Crystal, Symmetry, System, Functional, Remark, Surface energy per unit area [J/m²], observed
LaSiGeTaO8, I-4m2, "(100) surface, 3.5 Å film", GGA-PBE, doubtful: it includes the strain energy of another functional's geometry, 0.79, -
hexagonal zirconium mononitride, "P6_3/mmc, No. 194", "(10-10) surface plane, d_slab = 5.5 Å", GGA-PBEsol, -, 1.66, -
In3N2As, Imm2, "(100) surface, 5.6 Å film", GGA-PBEsol, -, 0.91, -
monoclinic IrCoGeSi, "P2_1, No. 4", "(001) surface plane, d_slab = 9.4 Å", PET-OMat-S (machine-learned potential), -, 1.68, -
α-cristobalite silicon dioxide, -, "(001) surface plane, d_slab = 7.1 Å", MACE-MPA-0 (machine-learned potential), -, 1.91, SiO2 (phase not stated): mean surface energy 0.287 J/m²
monoclinic Pb2STe, "C2/m, No. 12", "(010) surface plane, d_slab = 11.0 Å", PET-OMAD-S (machine-learned potential), -, 0.42, -
rhombohedral BeZnS2, "R3m, No. 160", "(11-20) surface plane, d_slab = 3.6 Å", GGA-PBEsol, -, 0.43, -
LaAgCoGe2, I-4m2, "(100) surface, 4.2 Å film", GGA-PBEsol, -, 1.17, -
tetragonal RuRhAl2, "P4/mmm, No. 123", "(110) surface plane, d_slab = 8.5 Å", SevenNet-0 (machine-learned potential), -, 2.11, -
trigonal B2AlP2As, "P3m1, No. 156", "(11-20) surface plane, d_slab = 7.0 Å", PET-OMat-S (machine-learned potential), -, 0.89, -
orthorhombic mercuric sulfate, "Pmn2_1, No. 31", "(100) surface plane, d_slab = 6.6 Å", r²SCAN, -, 0.39, -
monoclinic InGa3AsPSb2, "Cm, No. 8", "(010) surface plane, d_slab = 6.3 Å", MACE-MPA-0 (machine-learned potential), -, 0.45, -